compound & symmetry & case & functional & remark & WF [eV] \\
\hline
NbNi2Zn3 & P4/mmm, no. 123 & (110)-oriented surface, 8.1 Å film & DFT (PBEsol) & - & 4.56 \\
Au2Cu3In & P-62m, no. 189 & (10-10)-oriented surface, 4.2 Å film & HSE06 hybrid DFT & doubtful & 4.57 \\